Relaxed structures from a DFT study of a Ge vacancy near the interface of SiO2 on Ge(001)

They can include metastable forms and reference structures, such as a clean host or a free molecule. Learned potentials proposed many of the starting structures, and made any amorphous part.

A periodic cell (Ge191H8O142Si60, charge -2), relaxed in HSE06:
401
Lattice="11.3532 11.3532 0 -11.3532 11.3532 0 -0.0758 -0.4005 28.642" pbc="T T T"
O -0.022 5.718 0.384
O -5.722 11.24 0.376
O 5.64 11.229 0.394
O -0.03 17.082 0.39
Ge -1.521 10.13 0.645
Ge 9.834 10.134 0.646
Ge -4.42 6.878 0.805
Ge -4.43 18.234 0.804
Ge -1.074 4.393 0.892
Ge -1.083 15.758 0.898
Ge 3.648 3.705 1.061
Ge -6.847 10.068 1.057
Ge 4.506 10.062 1.067
Ge -4.673 12.489 1.057
Ge 6.689 12.481 1.067
Ge -9.356 13.213 1.109
Ge 1.987 13.216 1.103
Ge 3.641 15.07 1.065
Ge 1.137 6.803 1.161
Ge 1.134 18.164 1.162
Ge -2.923 5.48 2.168
Ge -0.189 8.593 2.167
Ge -2.932 16.838 2.173
Ge -0.186 19.954 2.174
Ge 0.054 2.75 2.314
Ge 5.643 8.342 2.334
Ge -5.706 8.353 2.326
Ge -2.92 11.291 2.28
Ge 8.444 11.286 2.289
Ge 0.042 14.107 2.311
Ge 2.714 5.479 2.446
Ge -8.505 11.31 2.385
Ge 2.839 11.31 2.378
Ge -5.899 14.1 2.391
Ge 5.454 14.104 2.38
Ge 2.707 16.848 2.457
Ge -1.553 7.044 3.593
Ge -1.551 18.4 3.592
Ge 4.181 6.957 3.739
Ge -4.275 9.8 3.734
Ge 7.093 9.783 3.728
Ge 1.314 9.86 3.659
Ge -1.483 12.707 3.676
Ge 9.894 12.701 3.68
Ge -4.342 15.492 3.682
Ge 7.018 15.49 3.674
Ge 4.175 18.344 3.742
Ge 1.321 21.222 3.668
Ge 1.316 4.134 3.899
Ge -7.148 12.649 3.902
Ge 4.209 12.646 3.886
Ge 1.307 15.492 3.895
Ge -0.144 5.646 5.125
Ge 2.727 8.416 5.097
Ge -0.079 11.27 5.114
Ge 11.3 11.276 5.137
Ge -2.921 14.097 5.129
Ge 8.45 14.093 5.115
Ge 5.614 16.918 5.124
Ge -0.152 16.997 5.127
Ge 2.74 19.816 5.134
Ge -2.894 8.384 5.15
Ge -5.697 11.216 5.21
Ge 5.658 11.196 5.178
Ge 2.756 14.064 5.25
Ge -5.732 16.909 5.152
Ge -2.884 19.727 5.159
Ge 2.769 2.724 5.273
Ge -1.524 4.198 6.55
Ge -4.353 6.993 6.549
Ge -1.485 9.832 6.544
Ge 4.173 9.796 6.54
Ge 9.892 9.822 6.545
Ge 1.328 18.369 6.543
Ge 1.331 1.315 6.631
Ge 4.204 4.163 6.623
Ge 1.324 7.006 6.558
Ge 7.032 6.976 6.57
Ge -7.199 9.883 6.622
Ge 1.315 12.648 6.598
Ge 7.066 12.648 6.56
Ge -4.317 12.681 6.606
Ge 4.205 15.507 6.58
Ge -1.542 15.555 6.557
Ge -0.08 2.779 7.981
Ge -2.96 5.575 7.979
Ge 2.769 5.609 8.002
Ge -5.774 8.409 7.968
Ge -0.087 8.422 7.989
Ge 5.577 8.372 7.956
Ge -2.9 11.243 7.985
Ge 2.745 11.208 7.969
Ge 8.467 11.226 7.976
Ge -0.105 14.11 7.954
Ge 5.616 14.061 7.977
Ge -2.944 16.917 8.036
Ge 2.755 16.93 7.963
Ge -0.046 19.783 7.997
Ge -8.577 11.357 8.122
Ge -5.719 14.128 8.065
Ge -1.481 1.325 9.365
Ge 1.355 4.17 9.43
Ge 4.28 6.92 9.433
Ge -1.562 7.012 9.384
Ge 1.34 9.816 9.417
Ge 7.015 9.788 9.352
Ge -10 9.852 9.437
Ge -4.387 9.858 9.383
Ge 4.181 12.623 9.371
Ge -1.499 12.689 9.381
Ge 1.342 15.492 9.384
Ge 7.015 15.484 9.405
Ge -1.477 18.346 9.397
Ge 4.175 18.341 9.383
Ge -4.382 15.581 9.522
Ge -7.179 12.865 9.618
Ge 2.786 8.352 10.745
Ge -0.072 -0.051 10.819
Ge -0.134 5.579 10.759
Ge -8.562 8.417 10.81
Ge -2.973 8.444 10.805
Ge 8.426 8.393 10.8
Ge 5.582 11.18 10.784
Ge -0.085 11.278 10.796
Ge -2.935 14.048 10.814
Ge 2.761 14.039 10.794
Ge 8.434 14.037 10.796
Ge -0.07 16.899 10.82
Ge 5.582 16.907 10.802
Ge -5.749 11.278 10.87
Ge 5.348 5.35 11.068
Ge 2.768 3.071 11.191
Ge 1.388 6.907 12.132
Ge 6.986 6.903 12.119
Ge -1.481 4.075 12.195
Ge -4.383 7.001 12.225
Ge 4.168 9.755 12.213
Ge -1.527 9.873 12.189
Ge 9.8 9.892 12.179
Ge 7.013 12.588 12.181
Ge -1.481 15.429 12.221
Ge 4.189 15.45 12.201
Ge 1.373 18.348 12.184
Ge 1.349 1.328 12.284
Ge -7.187 9.837 12.269
Ge 1.354 12.634 12.26
Ge -4.329 12.665 12.301
Ge 2.804 5.106 13.141
Ge -5.909 14.194 13.397
Ge -2.938 5.508 13.526
Ge -0.033 8.437 13.459
Ge -0.076 19.846 13.493
Ge 5.576 8.288 13.59
Ge 5.622 13.991 13.596
Ge -2.96 16.834 13.567
Ge 2.783 16.889 13.585
Ge -0.16 2.612 13.714
Ge -5.795 8.402 13.706
Ge -8.614 11.227 13.729
Ge -2.938 11.224 13.719
Ge 2.75 11.157 13.665
Ge 8.324 11.179 13.706
Ge -0.068 14.027 13.704
Ge 4.157 6.627 14.716
Ge -1.426 6.946 14.765
Ge -1.446 18.312 14.77
Ge 1.354 4.09 14.935
Ge -4.277 15.262 14.949
Ge -4.301 4.075 14.971
Ge -7.057 12.634 14.985
Ge 4.166 12.611 15.036
Ge 1.389 9.658 15.082
Ge 6.891 9.699 15.128
Ge 1.318 15.566 15.055
Ge 4.118 18.313 15.091
Ge 1.311 21.112 15.107
Ge -4.365 9.772 15.161
Ge -1.45 12.566 15.169
Ge 9.753 12.575 15.159
Ge 0.398 6.06 16.077
Ge 2.331 7.62 16.067
Ge -2.635 8.414 16.245
Ge -5.87 16.541 16.25
Ge 0.355 17.531 16.191
Ge -2.685 19.766 16.228
Ge 3.053 2.928 16.255
Ge 3.028 14.356 16.292
Ge 5.456 16.655 16.321
Ge 2.212 19.208 16.339
Ge -2.597 3.055 16.396
Ge -2.516 14.373 16.406
H -1.486 4.101 16.53
Ge -0.293 10.822 16.508
Ge 10.946 10.875 16.501
Ge -5.821 11.233 16.544
Ge 5.519 11.227 16.532
H -1.417 15.432 16.562
O 4.156 4.183 16.857
O -1.429 9.528 16.855
O 4.222 15.524 16.885
O -1.515 20.91 16.856
O -4.696 12.303 17.399
O 6.649 12.304 17.375
H 2.843 7.822 17.498
O -0.408 6.006 17.682
O -3.069 7.562 17.725
O -3.112 18.881 17.687
O 2.416 2.311 17.808
O -4.95 5.68 17.784
O 2.437 13.692 17.838
O -5.061 17.066 17.755
O -0.478 17.403 17.768
H 2.514 19.524 17.804
O -6.744 10.44 17.869
O 4.575 10.482 17.862
O -3.025 2.754 18.097
O -5.606 8.12 18.119
O 5.743 8.185 18.085
O -2.935 14.035 18.108
O -0.127 -0.028 18.205
O -0.032 11.277 18.215
Si -4.415 7.062 18.432
Si 6.88 7.069 18.396
Si -4.263 13.272 18.61
Si 7.048 13.273 18.605
O 1.329 4.518 18.747
O 1.295 15.874 18.743
Si -6.161 9.386 18.946
Si 5.161 9.418 18.935
O -5.414 14.327 18.986
O 5.849 14.26 19.012
Si 2.242 3.247 19.1
Si 0.193 5.59 19.114
Si 2.229 14.627 19.128
Si 0.166 16.939 19.163
O 8.937 10.496 19.4
O -2.394 10.565 19.352
Si -0.793 10.727 19.535
Si 10.537 10.711 19.534
O 3.605 3.856 19.677
O 3.578 15.273 19.704
O 0.831 6.893 19.839
O -4.941 10.002 19.782
O 6.355 10.048 19.798
O 0.834 18.217 19.902
O -0.243 20.601 19.894
O -4.09 7.001 20.038
O 7.21 7.012 20.005
O -7.264 8.851 19.983
O 4.059 8.85 19.955
O -0.291 9.255 19.957
O -4.029 12.453 19.98
O 7.359 12.457 19.958
O -0.917 4.927 20.075
Si -6.237 15.052 20.14
O -0.924 16.24 20.111
Si -3.701 10.9 20.224
Si 7.629 10.899 20.24
Si 5.085 15.055 20.161
O 1.602 2.403 20.326
O 1.604 13.771 20.349
O -5.74 16.525 20.491
O 5.647 16.513 20.471
O -0.519 0.359 20.77
Si 0.525 8.17 20.777
O -0.512 11.756 20.752
Si 0.531 19.535 20.781
Si -4.438 5.861 21.139
Si -4.467 17.242 21.13
O -1.75 2.649 21.182
O -1.812 13.999 21.241
Si -1.724 4.261 21.292
O -3.228 4.812 21.264
O 1.884 8.869 21.316
Si -1.762 15.611 21.325
O -3.25 16.199 21.263
O 1.895 20.223 21.32
Si -7.923 8.384 21.368
Si 3.421 8.388 21.352
O 3.392 6.766 21.496
O 3.396 18.115 21.508
O -6.187 14.282 21.567
O 5.124 14.306 21.598
O 1.707 4.535 21.84
O -3.465 10.637 21.795
O 7.846 10.66 21.815
Si -0.894 1.459 21.878
Si 1.641 2.889 21.87
Si -0.91 12.815 21.891
Si 1.621 14.258 21.893
O 1.689 15.902 21.856
O -0.234 7.628 22.11
O -0.263 19.045 22.113
Si 2.702 5.67 22.477
Si 2.681 17.038 22.492
O 0.392 2.155 22.561
O -4.839 6.37 22.635
O 6.505 6.411 22.628
O -7.14 9.072 22.606
O 4.213 9.087 22.581
O 0.365 13.532 22.572
O -1.01 4.613 22.709
O -8.441 13.758 22.722
O -1.032 15.983 22.727
O 2.881 13.774 22.762
Si -7.071 14.595 22.886
Si 4.25 14.612 22.925
O 3.907 4.804 23.135
O -1.667 12.029 23.088
O 9.665 12.069 23.078
Si -3.149 11.412 23.172
Si 8.187 11.446 23.18
O 3.874 16.174 23.176
O -4.159 12.646 23.412
O 7.174 12.678 23.423
O 1.812 6.544 23.51
O 1.779 17.927 23.5
Si 0.412 7.372 23.576
O -6.468 11.484 23.577
O 4.872 11.498 23.575
Si 0.384 18.764 23.575
Si -6.979 9.996 23.923
Si 4.371 10.001 23.906
O -2.994 5.355 24.129
O -6.25 14.058 24.145
O -3.016 16.723 24.133
Si -1.412 5.138 24.176
Si -4.267 6.315 24.158
Si -5.538 12.62 24.242
O 5.077 14.068 24.176
Si -1.433 16.521 24.188
Si -4.279 17.7 24.153
O 0.655 8.814 24.251
Si 5.796 12.631 24.254
O 0.644 20.199 24.254
O -3.361 10.362 24.378
O 7.991 10.397 24.39
O -0.628 6.519 24.461
O -3.799 7.803 24.534
O 7.564 7.829 24.527
O -0.658 17.911 24.457
O -8.421 10.173 24.609
O 2.929 10.163 24.594
O -5.839 9.377 24.902
O 5.516 9.387 24.883
Si -4.239 9.232 25.123
Si 7.115 9.254 25.119
Si -9.703 9.509 25.313
Si 1.654 9.494 25.306
O -1.122 4.113 25.396
O -5.198 5.727 25.368
O -1.131 15.505 25.411
O -5.212 17.119 25.367
O -5.248 12.378 25.82
O 6.095 12.371 25.827
O -3.051 13.816 26.083
O 8.307 13.793 26.084
O -10.525 10.599 26.189
O 0.829 10.585 26.183
O 2.229 8.328 26.265
O 2.215 19.685 26.265
Si -2.138 3.688 26.587
Si -2.15 15.066 26.593
H -1.701 7.909 26.654
O -3.836 9.271 26.695
O 7.511 9.284 26.694
H -1.714 19.265 26.655
Si -4.799 4.992 26.779
Si -4.478 13.442 26.768
Si 6.883 13.421 26.778
O -5.342 14.831 26.819
O 6.025 14.811 26.847
Si -4.814 16.367 26.77
O -3.17 4.921 26.916
O -3.186 16.295 26.918
Si -2.692 8.511 27.571
Si 8.651 8.52 27.572
Si -10.539 10.88 27.79
Si 0.814 10.874 27.784
O -1.397 3.261 27.944
Si 2.447 8.37 27.857
O -1.412 14.632 27.95
Si 2.44 19.726 27.857
O -5.392 5.776 28.071
O 5.945 5.783 28.071
O -9.688 12.219 28.078
O 1.66 12.218 28.072
O -7.414 8.824 28.219
O 3.945 8.821 28.225
O 7.201 12.841 28.23
O -4.173 12.874 28.229
H 3.927 3.662 28.266
H 3.912 15.037 28.27
O 2.064 6.936 28.445
O 2.061 18.291 28.444
O -9.893 9.534 28.472
O 1.465 9.531 28.468
O -0.617 11.028 28.51
O 10.737 11.036 28.516
O -3.298 7.44 28.594
O -3.314 18.808 28.597

A periodic cell (Ge191H8O142Si60, charge -3, net moment 1 μB), relaxed in HSE06:
401
Lattice="11.3532 11.3532 0 -11.3532 11.3532 0 -0.0758 -0.4005 28.642" pbc="T T T"
O -0.022 5.706 0.381
O -5.722 11.225 0.376
O 5.635 11.218 0.383
O -0.027 17.064 0.382
Ge -1.522 10.117 0.653
Ge 9.833 10.118 0.651
Ge -4.417 6.87 0.801
Ge -4.428 18.226 0.804
Ge -1.074 4.382 0.894
Ge -1.083 15.744 0.897
Ge 3.647 3.69 1.062
Ge -6.847 10.055 1.06
Ge 4.506 10.05 1.067
Ge -4.673 12.475 1.059
Ge 6.686 12.468 1.059
Ge -9.358 13.2 1.112
Ge 1.988 13.202 1.105
Ge 3.64 15.048 1.056
Ge 1.138 6.791 1.156
Ge 1.134 18.148 1.157
Ge -2.922 5.471 2.167
Ge -0.187 8.58 2.17
Ge -2.93 16.828 2.171
Ge -0.186 19.936 2.173
Ge 0.053 2.739 2.316
Ge -5.703 8.339 2.325
Ge 5.644 8.333 2.335
Ge -2.919 11.279 2.283
Ge 8.44 11.274 2.286
Ge 0.044 14.093 2.311
Ge 2.715 5.468 2.444
Ge -8.506 11.297 2.387
Ge 2.84 11.296 2.38
Ge -5.898 14.087 2.391
Ge 5.454 14.088 2.376
Ge 2.71 16.826 2.444
Ge -1.549 7.03 3.596
Ge -1.553 18.388 3.595
Ge 4.184 6.945 3.738
Ge -4.27 9.784 3.734
Ge 1.318 9.846 3.662
Ge 7.093 9.773 3.732
Ge -1.477 12.694 3.677
Ge 9.89 12.686 3.677
Ge -4.34 15.48 3.681
Ge 7.019 15.474 3.669
Ge 4.18 18.313 3.729
Ge 1.319 21.205 3.665
Ge 1.319 4.123 3.9
Ge -7.147 12.635 3.903
Ge 4.211 12.631 3.888
Ge 1.308 15.48 3.893
Ge -0.141 5.633 5.129
Ge 2.729 8.401 5.1
Ge -0.073 11.257 5.116
Ge 11.296 11.263 5.132
Ge -2.918 14.081 5.123
Ge 8.45 14.082 5.112
Ge 5.624 16.903 5.125
Ge -0.154 16.982 5.13
Ge 2.74 19.776 5.109
Ge -2.887 8.372 5.153
Ge -5.694 11.195 5.204
Ge 5.657 11.182 5.186
Ge 2.76 14.055 5.25
Ge -5.733 16.894 5.152
Ge -2.887 19.716 5.164
Ge 2.77 2.71 5.275
Ge -1.516 4.175 6.548
Ge -1.475 9.817 6.549
Ge 4.173 9.78 6.549
Ge 1.324 18.356 6.544
Ge -1.463 21.164 6.547
Ge 1.329 1.293 6.624
Ge 4.209 4.148 6.627
Ge -4.337 6.973 6.555
Ge 1.333 6.987 6.564
Ge 7.025 6.965 6.574
Ge -7.198 9.829 6.582
Ge 1.319 12.641 6.599
Ge 7.068 12.638 6.562
Ge -4.313 12.666 6.595
Ge -1.55 15.544 6.559
Ge 4.211 15.497 6.583
Ge -0.066 2.775 7.983
Ge -2.932 5.564 7.986
Ge 2.761 5.578 8.012
Ge -5.766 8.39 7.959
Ge -0.074 8.408 7.994
Ge 5.57 8.351 7.975
Ge -2.897 11.229 7.979
Ge 2.75 11.204 7.974
Ge 8.469 11.218 7.982
Ge -0.106 14.103 7.952
Ge 5.626 14.056 7.983
Ge -2.967 16.895 8.044
Ge 2.758 16.922 7.963
Ge -0.059 19.765 8.003
Ge -8.572 11.284 8.058
Ge -5.731 14.08 8.056
Ge -1.468 1.315 9.361
Ge -1.514 6.981 9.406
Ge -4.372 9.83 9.379
Ge 1.345 9.814 9.424
Ge 7.011 9.781 9.357
Ge 4.187 12.619 9.378
Ge -1.506 12.687 9.377
Ge 1.339 15.489 9.383
Ge 7.032 15.479 9.408
Ge -1.502 18.333 9.402
Ge 4.179 18.332 9.384
Ge 1.347 21.192 9.425
Ge 1.413 4.091 9.456
Ge 4.26 6.898 9.452
Ge -7.223 12.775 9.535
Ge -4.421 15.558 9.526
Ge -0.058 -0.052 10.825
Ge -0.058 5.552 10.774
Ge -8.564 8.413 10.805
Ge -2.951 8.423 10.798
Ge 2.783 8.355 10.762
Ge 8.405 8.383 10.819
Ge 5.591 11.181 10.797
Ge -5.757 11.261 10.823
Ge -0.093 11.278 10.792
Ge -2.948 14.045 10.807
Ge 2.76 14.037 10.793
Ge 8.461 14.041 10.799
Ge -0.078 16.896 10.818
Ge 5.593 16.902 10.802
Ge 5.3 5.314 11.109
Ge 2.962 3.039 11.162
Ge 6.944 6.903 12.138
Ge 1.408 1.355 12.214
Ge -1.445 4.079 12.199
Ge 1.409 6.926 12.186
Ge -4.367 6.993 12.227
Ge 4.171 9.761 12.227
Ge -1.548 9.889 12.19
Ge 9.805 9.89 12.166
Ge 7.033 12.597 12.181
Ge -1.498 15.434 12.216
Ge 4.195 15.447 12.199
Ge 1.368 18.345 12.18
Ge -7.181 9.837 12.255
Ge 1.344 12.639 12.255
Ge -4.374 12.675 12.274
Ge 2.923 5.248 13.24
Ge -5.951 14.23 13.359
Ge -2.912 5.508 13.53
Ge -0.047 8.464 13.456
Ge -0.078 19.847 13.492
Ge 5.58 8.322 13.639
Ge 5.634 13.994 13.597
Ge -2.972 16.848 13.565
Ge 2.781 16.885 13.578
Ge -0.073 2.644 13.693
Ge -5.794 8.4 13.691
Ge -8.616 11.239 13.701
Ge -2.977 11.245 13.698
Ge 2.741 11.168 13.663
Ge 8.373 11.212 13.704
Ge -0.084 14.033 13.697
Ge -1.415 6.964 14.777
Ge -1.453 18.318 14.775
Ge 1.396 4.178 14.93
Ge 4.14 6.768 14.875
Ge -4.317 15.292 14.929
Ge -4.284 4.076 14.973
Ge 4.168 12.613 15.029
Ge -7.077 12.663 14.968
Ge 1.312 15.564 15.049
Ge 1.354 9.699 15.085
Ge 6.932 9.745 15.118
Ge 9.823 12.611 15.14
Ge 4.122 18.31 15.079
Ge 1.33 21.116 15.09
Ge -4.384 9.784 15.15
Ge -1.495 12.593 15.153
Ge 0.411 6.108 16.116
Ge 2.299 7.734 16.19
Ge -2.648 8.432 16.235
Ge 0.356 17.535 16.183
Ge -2.671 19.795 16.236
Ge 3.06 2.975 16.251
Ge 3.03 14.359 16.283
Ge -5.865 16.591 16.274
Ge 5.463 16.657 16.313
Ge 2.217 19.208 16.326
Ge -2.571 3.062 16.394
Ge -2.556 14.407 16.386
H -1.485 4.131 16.546
Ge -0.332 10.861 16.492
Ge 10.982 10.89 16.491
Ge 5.531 11.234 16.521
Ge -5.841 11.254 16.528
H -1.449 15.46 16.542
O -1.48 20.926 16.849
O 4.192 4.191 16.887
O -1.454 9.556 16.854
O 4.224 15.527 16.874
O -4.707 12.303 17.402
O 6.637 12.327 17.371
O -0.427 6.029 17.711
O -3.085 7.583 17.72
H 2.67 8.016 17.65
O -3.105 18.956 17.722
O 2.423 2.335 17.801
O -4.961 5.691 17.788
O 4.595 10.47 17.85
O 2.441 13.699 17.834
O -4.975 17.052 17.763
O -0.475 17.411 17.765
H 2.519 19.521 17.792
O -6.758 10.452 17.858
O -3.006 2.745 18.096
O -5.621 8.13 18.125
O 5.715 8.14 18.116
O -2.948 14.049 18.094
O -0.09 -0.025 18.202
O -0.063 11.307 18.206
Si -4.425 7.075 18.429
Si 6.905 7.074 18.414
Si -4.266 13.278 18.603
Si 7.052 13.286 18.6
O 1.339 4.543 18.748
O 1.272 15.862 18.761
Si -6.176 9.403 18.938
Si 5.167 9.41 18.932
O -5.419 14.326 18.996
O 5.866 14.29 19.008
Si 2.241 3.262 19.095
Si 0.191 5.598 19.127
Si 2.234 14.631 19.126
Si 0.156 16.945 19.163
O -2.402 10.546 19.364
O 8.952 10.533 19.376
Si -0.801 10.731 19.524
Si 10.553 10.725 19.522
O 3.6 3.854 19.703
O 3.581 15.302 19.68
O -4.961 10.022 19.781
O 6.384 10.03 19.773
O 0.831 6.892 19.868
O -0.273 9.264 19.936
O 0.831 18.221 19.903
O -0.251 20.608 19.901
O -4.094 7.012 20.037
O 7.237 7.014 20.026
O -7.28 8.869 19.98
O 4.06 8.889 19.973
O -4.014 12.462 19.973
O 7.339 12.461 19.954
O -0.908 4.913 20.086
Si -6.235 15.061 20.145
O -0.947 16.268 20.115
Si -3.711 10.905 20.222
Si 7.639 10.905 20.22
Si 5.083 15.072 20.151
O 1.583 2.419 20.314
O 1.641 13.761 20.355
O -5.743 16.542 20.481
O 5.645 16.523 20.49
O -0.507 0.371 20.763
Si 0.522 8.183 20.781
O -0.517 11.751 20.75
Si 0.523 19.539 20.782
Si -4.436 5.875 21.141
Si -4.468 17.241 21.136
O -1.764 2.649 21.199
O -1.803 14.003 21.225
Si -1.727 4.261 21.301
O -3.225 4.826 21.267
O 1.881 8.875 21.329
Si -1.769 15.615 21.325
O -3.265 16.182 21.281
O 1.886 20.225 21.327
Si -7.929 8.391 21.363
Si 3.42 8.399 21.359
O 3.395 6.776 21.493
O 3.393 18.121 21.5
O -6.168 14.306 21.581
O 5.098 14.302 21.579
O 1.702 4.545 21.838
O -3.485 10.646 21.796
O 7.861 10.658 21.795
Si -0.89 1.46 21.877
Si 1.637 2.9 21.857
Si -0.913 12.816 21.882
Si 1.628 14.255 21.896
O 1.693 15.899 21.852
O -0.252 7.657 22.113
O -0.269 19.042 22.114
Si 2.698 5.68 22.47
Si 2.683 17.04 22.483
O 0.393 2.164 22.558
O -4.833 6.385 22.639
O 6.498 6.404 22.637
O -7.144 9.073 22.604
O 4.21 9.086 22.596
O 0.365 13.529 22.563
O -1.011 4.616 22.716
O -8.438 13.765 22.698
O -1.037 15.977 22.729
O 2.876 13.781 22.788
Si -7.074 14.606 22.885
Si 4.25 14.616 22.919
O 3.897 4.813 23.139
O -1.679 12.041 23.08
O 9.676 12.057 23.074
Si -3.161 11.423 23.169
Si 8.195 11.437 23.165
O 3.879 16.18 23.167
O -4.171 12.657 23.413
O 7.182 12.67 23.405
O 1.803 6.558 23.496
O 1.779 17.925 23.494
Si 0.404 7.387 23.572
O -6.476 11.486 23.573
O 4.872 11.504 23.567
Si 0.383 18.759 23.573
Si -6.982 9.997 23.92
Si 4.369 10.011 23.912
O -2.993 5.362 24.134
O -3.016 16.727 24.139
Si -1.411 5.145 24.182
Si -4.265 6.325 24.163
O 0.655 8.825 24.25
Si -5.55 12.624 24.242
Si 5.806 12.634 24.239
O -6.269 14.059 24.153
O 5.098 14.076 24.159
Si -1.434 16.516 24.19
Si -4.285 17.694 24.16
O 0.644 20.193 24.254
O -3.365 10.373 24.376
O 7.992 10.387 24.372
O -0.629 6.528 24.461
O -3.796 7.812 24.543
O 7.549 7.826 24.536
O -0.653 17.903 24.458
O -8.424 10.171 24.608
O 2.927 10.179 24.601
O -5.839 9.381 24.898
O 5.514 9.401 24.892
Si -4.24 9.243 25.125
Si 7.113 9.258 25.12
Si -9.703 9.503 25.313
Si 1.654 9.5 25.308
O -1.12 4.12 25.4
O -5.197 5.733 25.37
O -1.135 15.496 25.411
O -5.215 17.107 25.373
O -5.257 12.373 25.817
O 6.102 12.37 25.811
O -3.055 13.805 26.08
O 8.311 13.791 26.079
O -10.528 10.59 26.189
O 0.823 10.583 26.184
O 2.232 8.329 26.259
O 2.219 19.679 26.261
Si -2.137 3.686 26.588
H -1.7 7.928 26.644
Si -2.153 15.053 26.594
H -1.715 19.27 26.646
O -3.836 9.287 26.697
O 7.518 9.298 26.691
Si -4.8 4.988 26.778
Si -4.481 13.43 26.769
Si 6.886 13.417 26.769
O -5.344 14.818 26.822
O 6.025 14.806 26.833
Si -4.818 16.355 26.777
O -3.172 4.915 26.915
O -3.189 16.282 26.919
Si -2.694 8.515 27.569
Si 8.651 8.519 27.568
Si -10.543 10.869 27.792
Si 0.809 10.865 27.787
O -1.399 3.252 27.944
Si 2.444 8.36 27.854
O -1.415 14.616 27.947
Si 2.44 19.715 27.855
O -5.398 5.76 28.073
O 5.941 5.767 28.077
O -9.692 12.208 28.078
O 1.656 12.208 28.072
O -7.414 8.81 28.22
O 3.942 8.804 28.226
O 7.195 12.832 28.221
O -4.173 12.855 28.225
H 3.922 3.643 28.265
H 3.911 15.006 28.259
O 2.052 6.924 28.429
O 2.055 18.278 28.434
O -9.894 9.522 28.468
O 1.462 9.522 28.464
O -0.622 11.016 28.511
O 10.732 11.02 28.514
O -3.305 7.421 28.563
O -3.325 18.792 28.57
